Within LAK on r²SCAN geometries, an O atom (bonded to 1 In, 1 Ga and 1 Zn; 2.91 Å from the defect) at interstitial H (charge +1; as a hydroxyl; nearest metals Ga at 2.4 Å, In at 2.6 Å, In at 2.6 Å, Zn at 2.7 Å and In at 2.8 Å) in a-InGaZnO (In:Ga:Zn = 3:1:2) (remark: such values missed their lab check; a learned potential made the glass) is found to have a ¹⁷O quadrupole coupling C_Q (eQV_zz/h) of -3.00 MHz.

Within DFT-HSE06, near-interfacial V_O defect containing 2 added H atoms, a-HfO₂ on a-InGaZn₄O₇ (1.8 Å into the a-InGaZn₄O₇ from interface 1) (remark: one site in one model; not checked against measurements) is found to have a −ΔE for the capture of 2 free H atoms, with q = 0 before and after capture of 4.59 eV.

a parallel bilayer of BN sliding from Ab Bc to Ab Ca stacking (at -1% biaxial strain, sites lettered from the bottom, anions in capitals) was studied in DFT (LDA) (remark: the same calculation in r2SCAN+rVV10 missed its lab check), where its width of a shear domain wall in the Frenkel–Kontorova model equals 6.64 nm.

a pair of neutral Cu and Re atoms in vacuum (lowest-energy state found, μ > 0 for Re(δ+) polarity) was studied in scalar-relativistic r²SCAN, where its electric dipole moment at an internuclear distance of 0.35 Å equals -1.53 D, its electric dipole moment at an internuclear distance of 0.4 Å equals 1.22 D, its electric dipole moment at an internuclear distance of 0.45 Å equals 2.44 D, its electric dipole moment at an internuclear distance of 0.5 Å equals 2.93 D, its electric dipole moment at an internuclear distance of 0.6 Å equals 2.30 D and its electric dipole moment at an internuclear distance of 0.7 Å equals 2.75 D.

zinc-doped TiO₂ anatase (1 Zn in place of titanium and 1 vacant oxygen site in 8 formula units) (lowest-energy ordering found, mechanically free, monoclinic Cm, ideal anatase axes chosen so that a ≤ b) was studied in r²SCAN+rVV10 (remark: not checked against measurements; an anion lies between two sites, so this means little; the cell is polar, so this may be a frozen ferroelectric's response; includes local shifts around the defects), where its polarization estimated from nominal ionic charges equals 7.8 μC cm⁻².

the gas-phase reaction HCl + cyclo[CH2SiH2CH2SiH2] → CH3SiH2CH2SiH2Cl (second reactant: a molecular model of a carbosilane ring of two Si; surface modeled: a low-k organosilicate) was studied in PW6B95-D3(BJ)//ωB97X-D3(BJ) (remark: not checked against measurements), where its enthalpy change of the reaction at 298 K equals -172.0 kJ/mol.

Within harmonic transition-state theory on r²SCAN+rVV10//rev-vdW-DF2, the reaction cyclo[CH(O)CHCHCHCHCH]* + O* → cyclo[CCHCH(O)CHCHCH]* + OH* on Ir(211) (remark: the same calculation in rev-vdW-DF2 missed its lab check on barriers) is found to have a log10 of the forward rate constant in s⁻¹ at 200 °C, per site at unit coverages of -2.3, a log10 of the forward rate constant in s⁻¹ at 300 °C, per site at unit coverages of 0.3, a log10 of the forward rate constant in s⁻¹ at 400 °C, per site at unit coverages of 2.2 and a log10 of the reverse rate constant in s⁻¹ at 300 °C, per site at unit coverages of 4.7.

Within optB86b-vdW on r²SCAN geometries, interstitial Au in TiC (space group Fm-3m) (remark: not checked against measurements; it pushes an atom of C off its site) is found to have an E_sol(Au) vs. bulk Au of 7.55 eV.

Within optB88-vdW//r²SCAN+rVV10, tricarbonyl(trimethylenemethane)ruthenium adsorbed on a full inhibitor layer of trichloro(propyl)silane (bound by Si(nPr)Cl3 → SiC3H7Cl* + 2 Cl*; 1.3 per nm²), less one molecule per cell, on bare ruthenium(0001) (surface cell area 1.57 nm²) (remark: not checked against measurements) is found to have an adsorption energy of the intact molecule, negative when bound of -3.07 eV.

Within transition-state theory on RPBE with PBEsol's prefactor, a single W adatom at a triangular-microfacet step edge (B step) on the (111) face of Pt (remark: the same calculation in r2SCAN+rVV10 missed its lab check on barriers; the adatom is metastable, as it's lower once it enters or rearranges the surface; the program warned about an electronic state; the prefactor is assumed, and may be tenfold off) is found to have an exchange rate per path for step descent at 25 °C of 3.2e+08 s⁻¹, an exchange rate per path for step descent at 100 °C of 2.2e+09 s⁻¹, an exchange rate per path for step descent at 250 °C of 1.9e+10 s⁻¹ and an exchange rate per path for step descent at 400 °C of 6.3e+10 s⁻¹.

a slab model of the monoclinic HfO₂ (100) surface (P21/c, free-standing, 6 cation layers) (bare slab, in-plane cell relaxed, areas from the unrelaxed cell) was studied in one-shot HSE06 on r²SCAN+rVV10 orbitals and geometries (remark: not checked against measurements; the k-mesh can miss a band edge), where its E_vac − E_VBM averaged over both surfaces equals 8.31 eV, its χ (mean of both faces) equals 2.93 eV and its calculated Eg (counting any surface states) equals 5.38 eV.

Chlorine on the carbon site (Cl_C) in 4H-CSi (most stable geometry for each charge state) was studied in DFT-HSE06 (remark: the spin is unsure; not checked against measurements), where its (+2/+1) charge transition level above the VBM at -1.5% hydrostatic volume change equals 2.160 eV, its (+2/+1) charge transition level above the VBM at +1.5% hydrostatic volume change equals 2.134 eV, its thermodynamic transition level ε(+2/+1) relative to the valence band maximum under -2% biaxial strain in the (001) plane equals 2.112 eV, its thermodynamic transition level ε(+2/+1) relative to the valence band maximum under +2% biaxial strain in the (001) plane equals 1.981 eV, its thermodynamic transition level (+2/+1) relative to the valence band maximum, uniaxial stress along [100] giving -1% strain, energetically preferred orientation equals 2.076 eV and its thermodynamic transition level (+2/+1) relative to the valence band maximum, uniaxial stress along [100] giving +1% strain, energetically preferred orientation equals 2.089 eV.